First-principles data

Formula, Space group, Case, Functional, Remark, Result
Y2PbSi, "Amm2, no. 38", with the lattice vectors of Y2SiGe, MACE-MPA-0 (machine-learned potential), -, shear modulus (Hill average) 53.64 GPa; Young's modulus (Hill average) 140.4 GPa; Poisson's ratio (Hill average) 0.309; longitudinal speed of sound in a polycrystal 5.036 km/s; transverse speed of sound in a polycrystal 2.647 km/s; elastic Debye temperature 312.6 K
PbBiAsO5, "P-1, no. 2", -, LMBJ, doubtful, hole mass (harmonic mean over directions) 1.516 m_e